compound & space group & theory & remark & result \\
\hline
Cs₂LiCoF₆ & P3̄m1 & SevenNet-l3i5 (machine-learned potential) & - & isotropic shear modulus μ (Hill approximation) 8.83 GPa; E_VRH 23.54 GPa; single-crystal elastic constant C11 38.63 GPa; single-crystal elastic constant C12 17.03 GPa; single-crystal elastic constant C13 7.69 GPa; single-crystal elastic constant C33 71.24 GPa \\
ScB₃N₄ & Cm & GFN1-xTB (tight binding) & - & isotropic shear modulus μ (Hill approximation) 50.74 GPa; E_VRH 130.0 GPa; Poisson's ratio (Hill) 0.281; aggregate compressional wave velocity VP 7.366 km s⁻¹; transverse sound velocity vt of the polycrystalline aggregate 4.068 km s⁻¹ \\
CoPdNi5 & Imm2 & PET-OMat-S (machine-learned potential) & - & isotropic shear modulus μ (Hill approximation) 85.19 GPa; E_VRH 221.5 GPa; Poisson's ratio (Hill) 0.300; aggregate compressional wave velocity VP 5.612 km s⁻¹; transverse sound velocity vt of the polycrystalline aggregate 3.000 km s⁻¹; θD from the mean sound velocity 442.0 K \\
silver indium ditelluride & I4̄2d & r2SCAN & - & isotropic shear modulus μ (Hill approximation) 14.28 GPa; E_VRH 38.46 GPa; single-crystal elastic constant C11 53.28 GPa; single-crystal elastic constant C12 35.59 GPa; single-crystal elastic constant C13 36.22 GPa \\
Fe₃CoPt₂Ni₂ & Pmmm & EAM (force field) & - & isotropic shear modulus μ (Hill approximation) 46.07 GPa; E_VRH 127.3 GPa; Poisson's ratio (Hill) 0.382; aggregate compressional wave velocity VP 4.304 km s⁻¹; transverse sound velocity vt of the polycrystalline aggregate 1.883 km s⁻¹; θD from the mean sound velocity 278.6 K \\
Au8Zn2Tl & C2/m & PET-MAD-S 1.6 (machine-learned potential) & doubtful: it relaxed to a cell whose proportions differ from the given one's by over 8% & isotropic shear modulus μ (Hill approximation) 17.43 GPa; E_VRH 49.33 GPa; Poisson's ratio (Hill) 0.415; aggregate compressional wave velocity VP 2.760 km s⁻¹; transverse sound velocity vt of the polycrystalline aggregate 1.053 km s⁻¹; θD from the mean sound velocity 134.8 K \\
HfV₃Mg₂C₂ & P3m1 & PET-OMat-S (machine-learned potential) & - & isotropic shear modulus μ (Hill approximation) 52.98 GPa; E_VRH 135.1 GPa; single-crystal elastic constant C11 194.8 GPa; single-crystal elastic constant C12 59.51 GPa; single-crystal elastic constant C13 59.50 GPa; single-crystal elastic constant C33 157.0 GPa \\
Na₂SnMoN₄ & I4̄ & r2SCAN & - & isotropic shear modulus μ (Hill approximation) 34.55 GPa; E_VRH 89.59 GPa; single-crystal elastic constant C11 122.2 GPa; single-crystal elastic constant C12 39.53 GPa; single-crystal elastic constant C13 62.00 GPa \\
In4NPSb2 & R3m & PET-MAD-S 1.6 (machine-learned potential) & - & isotropic shear modulus μ (Hill approximation) 18.31 GPa; E_VRH 49.42 GPa; single-crystal elastic constant C11 73.68 GPa; single-crystal elastic constant C12 42.57 GPa; single-crystal elastic constant C13 38.39 GPa; single-crystal elastic constant C33 113.2 GPa \\
LuAgSSe & C2/m & PET-OMat-S+D3(BJ) (machine-learned potential) & - & isotropic shear modulus μ (Hill approximation) 16.84 GPa; E_VRH 45.67 GPa; Poisson's ratio (Hill) 0.356; aggregate compressional wave velocity VP 3.261 km s⁻¹; transverse sound velocity vt of the polycrystalline aggregate 1.542 km s⁻¹; θD from the mean sound velocity 181.4 K \\
Cu₃Ta₁₃ & Amm2 & PET-MAD-S 1.6 (machine-learned potential) & - & isotropic shear modulus μ (Hill approximation) 49.53 GPa; E_VRH 135.3 GPa; Poisson's ratio (Hill) 0.366; aggregate compressional wave velocity VP 3.878 km s⁻¹; transverse sound velocity vt of the polycrystalline aggregate 1.782 km s⁻¹; θD from the mean sound velocity 232.9 K \\
Pt₄CoCu₅ & C2/m & EAM (force field) & - & isotropic shear modulus μ (Hill approximation) 48.49 GPa; E_VRH 133.4 GPa; Poisson's ratio (Hill) 0.376; aggregate compressional wave velocity VP 3.967 km s⁻¹; transverse sound velocity vt of the polycrystalline aggregate 1.769 km s⁻¹; θD from the mean sound velocity 256.8 K \\
Y₃Au₂Mg₃ & P6̄2m & PET-OMat-S (machine-learned potential) & - & isotropic shear modulus μ (Hill approximation) 18.80 GPa; E_VRH 50.90 GPa; single-crystal elastic constant C11 76.96 GPa; single-crystal elastic constant C12 49.03 GPa; single-crystal elastic constant C13 47.11 GPa; single-crystal elastic constant C33 80.89 GPa \\
Mg₄La₂AuAg & Pm & PET-OMat-S (machine-learned potential) & - & isotropic shear modulus μ (Hill approximation) 20.68 GPa; E_VRH 54.27 GPa; highest Gamma-point phonon wavenumber of the calculated cell 240.9 cm⁻¹; relative energy vs. the Amm2 ordering with 67% heteroatomic pairs -0.761 meV atom⁻¹; Poisson's ratio (Hill) 0.312; aggregate compressional wave velocity VP 3.669 km s⁻¹ \\
Y₅S₆ & C2/m & PET-OMat-S (machine-learned potential) & - & isotropic shear modulus μ (Hill approximation) 43.84 GPa; E_VRH 108.7 GPa; Poisson's ratio (Hill) 0.240; aggregate compressional wave velocity VP 5.518 km s⁻¹; transverse sound velocity vt of the polycrystalline aggregate 3.229 km s⁻¹; θD from the mean sound velocity 375.6 K \\
Y2PdSi & P21/m & MACE-MPA-0 (machine-learned potential) & - & isotropic shear modulus μ (Hill approximation) 30.72 GPa; E_VRH 81.20 GPa; Poisson's ratio (Hill) 0.322; aggregate compressional wave velocity VP 4.517 km s⁻¹; transverse sound velocity vt of the polycrystalline aggregate 2.316 km s⁻¹; θD from the mean sound velocity 273.0 K \\